LDA on r2SCAN+rVV10 geometries run on freestanding ZrO2 membrane with (101) faces and 5 cation layers, derived from the centrosymmetric Pbcn polymorph, Miller indices referred to a 5.0 × 5.6 × 5.2 Å cell, clean surface (remark: not checked against measurements; the Pbcn crystal isn't quite a minimum; it may have no barrier to the lower form; only metastable) finished: surface energy (mean of both faces) = 1.66 J/m2, magnitude of the difference between its faces' vacuum levels = 0.34 eV
one-shot HSE06 on r2SCAN+rVV10 orbitals and geometries run on t-Hf0.5Zr0.5O2 (101) slab in vacuum (P42/nmc, 5 cation layers), indices based on a 3.6 × 3.6 × 5.2 Å unit cell, layered Hf/Zr ordering, 5 adsorbed H2O per face, 45 Å² surface cell (remark: the same calculation in r2SCAN+rVV10 missed its lab check; it may have no barrier to the lower form; only metastable) finished: surface energy (mean of both faces, relative to the crystal and free H2O at 0 K) = -0.38 J/m2
one-shot HSE06 on r2SCAN+rVV10 orbitals and geometries run on freestanding HfO2 membrane with (011) faces and 3 cation layers, derived from the centrosymmetric Pbcn polymorph, Miller indices referred to a 4.9 × 5.7 × 5.2 Å cell, clean surface (remark: not checked against measurements; it may have no barrier to the lower form; only metastable) finished: surface energy (mean of both faces) = 1.85 J/m2, energy relative to the bulk monoclinic (P21/c) phase = 1520.6 meV per cation
LDA on rescaled PBEsol geometries run on platinum(331) in Fm-3m, No. 225, unreconstructed (111) vicinal (remark: not checked against measurements) finished: surface energy = 2.28 J/m2 [expt.: Pt (Fm-3m): mean surface energy 2.28 J/m² (at the melting point)]